Calculated properties

Zn5S4Se [I-4m2], (100) surface, 7.7 Å film by PBEsol+D3(BJ) -> E_vac − E_VBM 5.98 eV
ordered Hf0.5Ti0.5Se1.5Te0.5 [Pm, no. 6], neutral V_{Hf}, simulation box of 24 atoms by r2SCAN+D3(BJ) (remark: doubtful: the cell, or its vacuum, may be too small for this result) -> electronic density of states near the Fermi level (within about 0.4 eV) 0.314 states/eV per atom
MgCu2SiSTe3 [Cm] by BEEF-vdW -> cell volume per atom 26.3 Å³/atom
CdHg5S6 [P1, no. 1], neutral V_{Hg} (site 3 of 3), simulation box of 24 atoms by DFT-LDA -> computed maximum gap around the Fermi energy 0.668 eV, computed ε(lowest unoccupied) − ε(highest occupied) 0.000 eV
lithium indium diphosphate [P2_1, no. 4], Zn_{In}, 1 out of 4 by B1WC -> computed maximum gap around the Fermi energy 5.121 eV, total spin magnetic moment of the cell 1 μB, max. atomic spin moment ms 0.230 μB
TeSe2 [C2, no. 5], 2D sheet, 5 layers thick by HSE06+D3 -> computed electronic band gap 1.80 eV
tetragonal lanthanum vanadate [I4_1/amd, no. 141], Se_{V}, 1 out of 8 by r2SCAN meta-GGA -> unit-cell parameter a 7.461 Å, c lattice constant 6.559 Å, average nearest-neighbor distance at the 4-coordinate dopant site 1.641 Å, relative change in volume per atom 0.071 %
YIrPtSi2 [P4/nmm, no. 129] by OFR2 (remark: doubtful: it includes the strain energy of another functional's geometry) -> ΔEf -1.13 eV/atom
Sn2HfSiO6 [R3, no. 146], neutral Hf_{Si}, simulation box of 40 atoms by GW (G0W0@HSE06) -> computed maximum gap around the Fermi energy 3.726 eV, computed ε(lowest unoccupied) − ε(highest occupied) 3.726 eV
La2Rh3AuSb4 [C222, no. 21], Zr_{La}, 1 out of 6 by r2SCAN+SOC -> electronic density of states near the Fermi level (within about 0.4 eV) 0.424 states/eV per atom
Co2CuAl3 [P4/mmm], (110) surface, 10.0 Å film by HSE06 hybrid DFT -> computed electronic band gap 0.00 eV
indium disilicate [C2/m, no. 12] by DFT-LDA -> computed maximum gap around the Fermi energy 2.789 eV, computed ε(lowest unoccupied) − ε(highest occupied) 2.789 eV
Sb4ScBi3Se6Te6 [Pm] by HSE06+D3 -> cell volume per atom 30.2 Å³/atom
FeIr2Pt [I-4m2], (100) surface, 5.7 Å film by DFT (PBEsol) -> surface energy 2.92 J m-2
Zr2Sn3S7Se3 [P1, no. 1], Nb_{Zr} (next to 6 S), 1 out of 4 by PBEsol+DMFT -> long-time d-shell moment in the paramagnet (maximum over sites) 0.552 μB, maximum instantaneous local moment of a d shell 1.671 μB
A15 niobium-germanium, K_{Nb}, 1 out of 24 by DFT (PBEsol) -> electronic density of states near the Fermi level (within about 0.4 eV) 0.941 states/eV per atom
ordered LaCuGe0.5Sn0.5(11-20) surface [P-6m2, no. 187], 4.4 Å thick film by HSE06 hybrid DFT (remark: doubtful) -> computed lowest direct bandgap 0.598 eV
Ca2CdAg [P4/mmm, no. 123] by DFT-LDA (remark: doubtful: it includes the strain energy of another functional's geometry) -> ΔH_mix relative to CaAg (Pm-3m) and CaCd (Pm-3m) 19.13 meV atom⁻¹
Zr2Nb2WC5 [Cm, no. 8] by DFT (PBEsol) -> electronic density of states near the Fermi level (within about 0.4 eV) 0.310 states/eV per atom
ZrTi2VN4(11-20) surface [R-3m, no. 166], 6.0 Å thick film by HISS -> computed electronic band gap 0.00 eV
ordered InP0.125As0.75Sb0.125 [Fmm2, no. 42], neutral Li_{i}, simulation box of 32 atoms by r2SCAN meta-GGA -> computed ε(lowest unoccupied) − ε(highest occupied) 0.000 eV
CaSbO4 [P-1, no. 2] by r2SCAN meta-GGA -> electron band mass 0.78 m0
MgCd5Hg2Se8 [Cm] by r2SCAN meta-GGA -> ΔEf -0.72 eV/atom
SrAg3Ga [I4mm, no. 107] by optB88-vdW (remark: doubtful: it includes the strain energy of another functional's geometry) -> ΔEf -0.25 eV/atom
LaPtSi2 [Cmcm, no. 63], neutral V_{La}, simulation box of 32 atoms by r2SCAN meta-GGA -> electronic density of states near the Fermi level (within about 0.4 eV) 0.386 states/eV per atom
ordered YZn4In0.5Ga0.5 [Immm, no. 71] by PET-OMAD-S (machine-learned potential) -> GH 40.05 GPa, isotropic Young's modulus in the Voigt–Reuss–Hill (VRH) scheme 103.1 GPa, frequency of the highest optical mode at Γ in the computed cell 263.4 cm-1, ΔH_mix relative to YZn4Ga (Cmmm) and YZn4In (Cmmm) 1.911 meV atom⁻¹, Voigt-Reuss-Hill Poisson ratio ν_VRH 0.287, longitudinal sound speed in the polycrystalline material 4.345 km s⁻¹
Sc6RuGa2 [P-62m] by HSE06 hybrid DFT -> electronic density of states near the Fermi level (within about 0.2 eV) 0.504 states/eV per atom
RhCo(10-10) surface [P-3m1, no. 164], 9.0 Å thick film by DFT-LDA -> electronic density of states near the Fermi level (within about 0.2 eV) 1.491 states/eV per atom, spin polarization P close to the Fermi level -23.58 %, max. atomic spin moment ms 1.810 μB
TiSi2 [P3212], Ir substituting for Ti, 1 in 9 by HSE06 hybrid DFT -> electronic density of states near the Fermi level (within about 0.4 eV) 0.270 states/eV per atom
NbRh [P4/mmm], W substituting for Nb, 25% W by PBEsol+DMFT -> long-time d-shell moment in the paramagnet (maximum over sites) 0.098 μB, maximum instantaneous local moment of a d shell 1.723 μB
Sc4SiTe3 [I4/mmm, no. 139], Sb_{Si}, 1 out of 4 by r2SCAN meta-GGA -> unit-cell parameter a 5.800 Å, c lattice constant 11.74 Å, average nearest-neighbor distance at the 6-coordinate dopant site 3.011 Å, relative change in volume per atom 1.162 %
Al3BP3As(010) surface [Pmm2, no. 25], 9.3 Å thick film by r2SCAN meta-GGA -> surface energy 0.94 J m-2